When a Ga atom (bonded to 4 O; 3.80 Å from the defect) at an O vacancy (charge 0; the missing O was bonded to 3 In and 1 Zn; nearest metals In at 1.7 Å, In at 2.1 Å, Zn at 2.3 Å, In at 2.4 Å and Zn at 3.3 Å) in amorphous In-Ga-Zn oxide (In:Ga:Zn = 4:1:1) is calculated with HSE06 on r2SCAN geometries (remark: such values missed their lab check; a learned potential made the glass; it may ionize in a larger cell), the ⁷¹Ga quadrupole coupling constant (C_Q) is -25.8 MHz.
When gas-phase cleavage of the parent ion IrFCl⁺ into the fragment ion IrCl⁺ and atomic F is calculated with ωB97M-V//ωB97X-D3(BJ) (remark: not checked against measurements), the 0 K dissociation energy is 3.36 eV.
We ran HSE06 on Cu_Hf in HfZrO4 (space group Pc, monoclinic) (polar orthorhombic phase, Hf and Zr in alternate (001) planes, charge -2, spin 1/2, about C1 symmetry, nucleus: Hf with 7 O at 2.04 to 2.30 Å, 3.65 Å from the atom with the most spin) (remark: hardly checked against measurements for such a metal; the isotropic part lacks core polarization) and found that its ¹⁷⁷Hf A-tensor eigenvalue of smallest magnitude is 1.75 MHz, its hafnium-177 hyperfine interaction tensor eigenvalue with the middle absolute value is 1.96 MHz and its largest-magnitude principal value of the ¹⁷⁷Hf hyperfine tensor is 3.17 MHz.
When a parallel-plate capacitor of wurtzite-type AlN(0001) with both Al(111) plates grounded (6 cation layers thick, fcc Al strained to match the film, abrupt interfaces, single domain) is calculated with r2SCAN+rVV10 (remark: not checked against measurements), the principal strain ε_min of the electrode constrained to the film lattice (negative if compressive) is -2.9 % and the higher principal misfit strain in the electrode fitted to the film (+ tensile, − compressive) is -2.9 %.
When one F atom replacing one O atom in a-InGaZnO4 cooled at a rate of 270 K ps⁻¹ (O site originally coordinated by two Ga (1.88, 1.91 Å), Zn (2.09 Å) and In (2.28 Å), E_F at the CBM, referenced to ½F2 and ½O2) is calculated with HISS (remark: a learned potential made the glass; not checked against measurements; one site in one model; may include the glass's own relaxation; the ion has left its site, so it's more like an interstitial near a neutral vacancy; includes a lasting rearrangement of the glass), the formation energy at charge -1 is 0.48 eV.
When the band of the antisymmetric N-H stretch of NH2 bonded to Si (the lower in wavenumber of 2 such; one mode per cell) at the reacting site after the step N-H* + MoO2Cl2 → N-MoO2Cl* + HCl on Si(100)-(2×1) with 0.5 ML NH2 and 0.5 ML H (one of each on every dimer, NH2 all on one side of the row) (cell area 1.2 nm²) is calculated with r2SCAN+rVV10 (remark: the product may have lower forms), the mean length of the bonds involved in the stretch is 1.015 Å and the Cartesian harmonic force constant k coupling the two atoms along their bond is 40.8 eV/Å².
We ran PBEsol + Boltzmann transport with a constant mean free path on Pt13In9 (space group C2/m, monoclinic) (relaxed using the r2SCAN functional, b the shortest axis and a the longest) (remark: not checked against measurements) and found that its transverse orbital magnetoresistance Δρ/ρ at Bλ = 100 T nm (averaged over three axes) is 3.7 %, its transverse orbital magnetoresistance Δρ/ρ at Bλ = 1000 T nm (averaged over three axes) is 80 %, its orbital magnetoresistance with field parallel to current (average of three axes, B times mean free path = 100 T nm) is 1.9 % and its orbital magnetoresistance with field parallel to current (average of three axes, B times mean free path = 1000 T nm) is 27 %.
When Cu(111) with adsorbed CH2 is calculated with optB88-vdW//rev-vdW-DF2 (remark: the same calculation in rev-vdW-DF2 missed its lab check), the energy of formation from CH4(g) and H2(g) is 1.85 eV.
When interstitial N in tetragonal BaTiO3 (space group P4mm) (with the pure elements as reservoirs) is calculated with r2SCAN with HSE06 band edges (remark: the perfect host is probably unstable at 0 K; a lower state may be missing; not checked against measurements), the ΔH_f (E_F = E_VBM + E_g/2) is 4.31 eV and the stable charge state q at midgap E_F is 2 e.
When SiClI2(ads) on the mixed Sc–Si termination of ScSi(010) (unit cell edges c < a < b) is calculated with r2SCAN+rVV10//rev-vdW-DF2 (remark: the same calculation in rev-vdW-DF2 missed its lab check; the program warned about an electronic state), the energy of formation from HCl(g), SiH4(g), HI(g) and H2(g) is -5.03 eV.
When methoxo(methyl)bis(methylcyclopentadienyl)hafnium adsorbed on amorphous WO3 surface bearing 4.1 OH groups per square nanometer, a model of the native oxide on W metal (1.46 nm² supercell) is calculated with r2SCAN+rVV10 (remark: not checked against measurements; one patch of a glass that a learned potential made), the molecular adsorption energy (negative if bound) is -1.41 eV.
When layered hexagonal (held flat) Al0.67Sc0.33N with B on 16.7% of the cation sites (clamped to the wurtzite phase's (0001) plane at -1% biaxial strain, one quasi-random Al24Sc16B8N48 cell) is calculated with r2SCAN+rVV10 (remark: not checked against measurements), the cell parameter a is 3.186 Å and the lattice parameter c is 4.792 Å.
We ran ωB97X-D3(BJ) on the homogeneous gas reaction MoO2Cl2 + CH3 → MoO2Cl + CH3Cl (abstraction route) and found that its Hirshfeld charge of Mo in the first product is 0.86 e, its length of the new carbon–chlorine bond in the second reaction product is 1.77 Å, its Mayer bond order (MBO) of the newly formed C–Cl bond in the second product is 0.97 and its Hirshfeld charge at the C center of the second product is -0.08 e.
When *RhCl(CO)2 + *Al → *Rh(CO)2 + *AlCl on Rh(211) is calculated with optB88-vdW//rev-vdW-DF2 (remark: this method puts whole depositions too far uphill), the reaction energy with each species adsorbed separately is -0.50 eV.
When gaseous AgI (name: silver monoiodide) is calculated with B2GP-PLYP-D3(BJ)//ωB97X-D3(BJ) (remark: not checked against measurements; includes a large, rough spin-orbit shift), the adiabatic IP is 8.57 eV.
When the (H_i + Al_Si) complex in sinoite (Si2N2O) (charge +1, spin 1/2, about C1 symmetry, nucleus: Si with 1 O at 1.60 Å and 3 N at 1.70 to 1.77 Å, 1.77 Å from the atom with the most spin) is calculated with r2SCAN on HSE06 geometries (remark: the isotropic part lacks core polarization), the A_iso(²⁹Si) is 21.3 MHz and the axial component b of the ²⁹Si hyperfine tensor (A∥ = a + 2b) is -0.30 MHz.
When HNMe2 adsorbed on GaN(0001), with NH2 on three in four of the top Ga atoms and NH3 on the rest (molecular adsorption, coverage 0.95 nm⁻²) is calculated with r2SCAN+rVV10 (remark: the slab has an unscreened polarization field), the shortest N-H···N hydrogen bond length, from surface H to acceptor N is 2.28 Å.
We ran r2SCAN+rVV10//rev-vdW-DF2 on ZnP4 (space group P41212) (remark: not checked against measurements) and found that its harmonic Gibbs free energy of formation at 200 °C from solid Zn and black phosphorus is -0.156 eV atom⁻¹, its harmonic Gibbs free energy of formation at 300 °C from solid Zn and black phosphorus is -0.157 eV atom⁻¹ and its harmonic Gibbs free energy of formation at 400 °C from solid Zn and black phosphorus is -0.157 eV atom⁻¹.
When (010)-oriented NiSi (Pnma axes, b shortest) with 28.3 hydrogen atoms per square nanometer adsorbed on its previously bare surface (1.13 nm² surface cell) is calculated with rev-vdW-DF2//r2SCAN+rVV10 (remark: a rebuilt layer, which a real surface needn't reach; the starting surface has a lower form), the Φ is 4.66 eV and the work function shift with respect to the unmodified surface is -0.21 eV.
We ran ωB97M-V//ωB97X-D3(BJ) on gas-phase cleavage of the parent ion GaOF⁺ into the fragment ion GaO⁺ and atomic F (remark: not checked against measurements; unsure, as CCSD(T) disagrees) and found that its 0 K dissociation energy is 3.90 eV.
We ran RPBE//rev-vdW-DF2 on the (100) facet of CoSi, Co/Si-terminated, with adsorbed OH (surface cell area 1.17 nm²) (remark: not checked against measurements; the surface itself rearranges) and found that its average formation energy per adsorbate at a coverage of 6.8 nm⁻², relative to gas-phase H2O and H2 is -0.33 eV, its average formation energy per adsorbate at a coverage of 8.5 nm⁻², relative to gas-phase H2O and H2 is -0.25 eV and its average formation energy per adsorbate at a coverage of 13.7 nm⁻², relative to gas-phase H2O and H2 is 0.02 eV.
When the reaction O-H* + Hf(MeCp)2Me(OMe) → O-Hf(MeCp)2(OMe)* + CH4 (Hf(MeCp)2Me(OMe) = methoxo(methyl)bis(methylcyclopentadienyl)hafnium) at a full inhibitor layer of aniline (bound by aniline + OH* → C6H6N* + H2O; 4.2 per nm²), less one molecule per cell, on amorphous HfO2 film surface with an areal OH density of 6.7/nm² (1.19 nm² supercell) is calculated with ωB97M-V//r2SCAN+rVV10 (remark: not checked against measurements; a surface atom is drawn up, over an unknown barrier; one patch of a glass that a learned potential made), the energy of the adsorbed products relative to the separated reactants is -0.75 eV and the ΔE_rxn (separated reactants → separated products) is -0.66 eV.
We ran HSE06 on V_O defect in the interface region of a-Hf0.5Zr0.5O2 on a-SiO2 (a-Hf0.5Zr0.5O2 side, 2.7 Å from interface 1, local coordination 2 Hf + 1 Zr, Fermi level at the valence band maximum of a-Hf0.5Zr0.5O2, O2 molecule reference) (remark: one site in one model; includes a wider rearrangement of the stack; not converged with the cell's size; not checked against measurements) and found that its formation energy of the defect with charge q = +1 is 2.07 eV.
When an ordered monolayer of the silanetriol C12H28O3Si (O-H* + R-Si(OH)3 → O-Si(OH)2R* + H2O, R = dodecyl) on (0001)-oriented β-Si3N4 functionalized with OH (6.0 nm⁻²) and NH (6.0 nm⁻²) (Γ = 4 molecules nm⁻², 2/cell) is calculated with rev-vdW-DF2 (remark: this kind of calculation missed its lab check; such tilts were far too large; the silanes aren't cross-linked), the mean polar angle of the tail axes w.r.t. the surface normal is 3 deg.
We ran r2SCAN+rVV10 on monoclinic HfO2 (P21/c) containing V substituents at 12.5% of cation sites, with charge neutrality kept by cation vacancies at 3.12% of cation sites (fully relaxed, single Hf27V4O64 SQS) and found that its tr(ε^S)/3 (static, relative) is 19.5, its minimum principal value of the static relative permittivity tensor at fixed strain is 16.1, its middle principal static relative permittivity at fixed strain is 20.4 and its ε_max^S (static, largest principal value) is 22.0.
When one N atom replacing one O atom in amorphous In-Ga-Zn oxide (In:Ga:Zn atomic ratio 1:4:1) (on a fourfold-coordinated O site with Ga (1.82, 2.03, 2.18 Å) and In (2.34 Å) neighbors in the pristine host) is calculated with r2SCAN (remark: a learned potential made the glass; not checked against measurements, and a related check on crystals missed; a single hole may be bound too weakly; one site in one model), the effective correlation energy U is 0.16 eV.
We ran harmonic transition-state theory on RPBE//rev-vdW-DF2 on the reaction Ir(EtCp)(cod)* → Ir(EtCp)* + cod* on Si-terminated IrSi(011) (axes b < a < c) (cod: 1,5-cyclooctadiene) (remark: the path may rise further; the barrier may be far too high, as the path may not begin at the reactant's lowest pose; only an estimate, as no saddle converged) and found that its log10 of the site-normalized backward rate constant in s⁻¹ at unit coverages, 300 °C is -7.6 and its log10 γ at 300 °C, γ = reaction probability per gas-surface collision is -16.8.
We ran HSE06 on r2SCAN geometries on a Zn atom (bonded to 4 O; 3.96 Å from the defect) at interstitial H (charge -1; as H on metal; nearest metals Zn at 1.6 Å, Zn at 1.8 Å, Zn at 2.8 Å, Zn at 3.2 Å and Ga at 3.3 Å) in amorphous Ga-Zn-O with Ga:Zn = 1:2 (remark: such values missed their lab check; a learned potential made the glass; usually not the lowest form at this charge; includes a lasting rearrangement of the glass) and found that its C_Q(⁶⁷Zn) is 15.9 MHz.
When W(110) with adsorbed CHCCHCHCCH is calculated with rev-vdW-DF2, the d(C_ads–W_surf), shortest is 2.18 Å and the longest C–C bond in the adsorbed species is 1.47 Å.
When the bimolecular surface reaction of Al(CH3)3Br and MoO2Br adsorbates to Al(CH3)2Br and MoO2(CH3)Br adsorbates on the (321) face of molybdenum is calculated with optB88-vdW//rev-vdW-DF2 (remark: the same calculation in rev-vdW-DF2 missed its lab check; the program warned about an electronic state; close to its periodic image, so may depend on the cell's size; the path may rise further; only an estimate, as no saddle converged; further bonds break past the saddle), the E_a relative to separately adsorbed reactants is 0.31 eV.
When Mo diffusing by the vacancy mechanism in Ti2CN (space group I41/amd, tetragonal) (ordered alloy, substitutional on the Ti site, paired with a Ti vacancy) is calculated with optB86b-vdW on r2SCAN geometries (remark: not checked against measurements), the solute–vacancy binding enthalpy at 0 K (positive when the pair is bound) is 0.35 eV.
We ran ωB97M-V//ωB97X-D3(BJ) on the reactant complex of the gas-phase reaction Al(CH3)3 + Si(OH)2(OSiH3)2 → Al(OSi(OH)(OSiH3)2)(CH3)2 + CH4 (singlet; second reactant: a molecular model of a geminal silanol; surface modeled: silica) (remark: not checked against measurements) and found that its enthalpy change from the free reactants at 298 K is -79.2 kJ/mol.